DFT results

1. BiNbO4 in #36, +1.5% biaxial strain in the (001) plane, other dimensions held: DFT-HSE06 calculated band gap 3.7 eV; vs lab value: unstrained BiNbO4 (phase not stated): band gap 2.6 eV
2. Lu2NBi in P4/nmm: SevenNet-l3i5 (machine-learned potential) energy of formation -1.3 eV/atom
3. PPt5Sc in #123: DFT-r2SCAN elastic constant C33 368.5 GPa, elastic constant C44 60.35 GPa, Poisson's ratio (Hill average) 0.342, longitudinal speed of sound in a polycrystal 4.542 km/s, transverse speed of sound in a polycrystal 2.225 km/s, elastic Debye temperature 298.2 K
4. GaNaNi2 in #194: DFT-PBEsol lowest optical phonon at the zone centre (negative if imaginary) 27.48 cm⁻¹